Calculations on Cd₃Hg₂ZnTe₆ (cadmium mercury zinc telluride) [Cm, monoclinic] (+1.5% biaxial strain in the (001) plane) with HSE06 yield a theoretical smallest direct gap of 0.844 eV.

Calculations on C₄H₈N₃O₄As [P1, triclinic] with HSE06+D3 yield a theoretical smallest direct gap of 4.787 eV.

Calculations on Al₂B₂P₃As [P3m1, trigonal] with HSE06 yield a theoretical smallest direct gap of 1.077 eV.

With DD-RSH-CAM, we obtain for C₄H₆Se [C2/c, monoclinic] a theoretical smallest direct gap of 4.260 eV.

With HSE06, we obtain for tellurium(VI) oxide (TeO₃) [R-3c, rhombohedral] (-2.4% uniaxial strain along [0001], other dimensions held) a theoretical smallest direct gap of 3.337 eV, a hole mass (harmonic mean over directions) of 2.942 m_e, an energy relative to the unstrained cell of 6.494 meV/atom and a uniaxial stress, positive in tension of -7.564 GPa.

Calculations on BaCaHf₂O₆ (barium calcium hafnium oxide) [Fm-3m, cubic] with MS1 yield a theoretical smallest direct gap of 4.065 eV.

Calculations on chalcopyrite zinc silicon diarsenide (+3.6% uniaxial strain along [001]) with HSE06 yield a theoretical smallest direct gap of 1.933 eV, a hole mass (harmonic mean over directions) of 0.207 m_e, an energy relative to the unstrained cell of 7.231 meV/atom and a uniaxial stress, positive in tension of 3.160 GPa. As measured, unstrained ZnSiAs2 (chalcopyrite, I-42d) has a smallest direct gap of 2.13 eV (300 K, A transition, pseudodirect material).

Calculations on Pb₂Se₃ (lead selenide) [C2/c, monoclinic] with HSE06 yield a theoretical smallest direct gap of 1.048 eV.